First-principles data

MACE-MPA-0 (machine-learned potential) predicts that La2AsN (space group P4/mmm) has an E_mix (ref. LaN and LaAs, both Fm-3m) of 360.2 meV/atom. DFT (PBEsol) gives As1 La4 N3 (space group Pm-3m, no. 221) (remark: doubtful: the cell and its end members may not have kept one structure) an E_mix (ref. LaN and LaAs, both Fm-3m) of 333.8 meV/atom.